Computed values

## tetragonal CsSi in I4<sub>1</sub>/acd, +2.25% (100) biaxial strain
PBEsol results
harmonic mean of the directional hole effective masses: 1.228 m0
strain energy E<sub>s</sub>: 2.900 meV atom⁻¹
direction-averaged in-plane stress σ<sub>ip</sub> (positive for tension): 0.574 GPa

## SnSi2 in Imma, +4.5% shear strain between [100] and [001]
PBE results
density of states within about 0.2 eV of the Fermi energy: 0.145 states/eV per atom
strain energy E<sub>s</sub>: 7.703 meV atom⁻¹
σ<sub>shear</sub>: 2.181 GPa

## GeSe, nanosheet, biaxial in-plane strain ε = -1.5%
HSEsol results
conduction band minimum below the vacuum level: 3.25 eV

## cubic Se<sub>3</sub>W in Pm-3m
GFN1-xTB (tight binding) results
density of states within about 0.2 eV of the Fermi energy: 0.658 states/eV per atom
Fermi-surface average of v<sub>F</sub>: 2.999 10⁵ m/s
total-energy difference E − E_P4/ncc: 300.8 meV atom⁻¹